First-principles data

[r²SCAN] F diffusion along the Σ17 (530)[001] symmetric tilt grain boundary in bcc Mo (remark: this method missed its lab check): fluorine interstitial migration energy in the [001] direction = 0.80 eV, fluorine interstitial migration energy in the [3-50] direction = 1.46 eV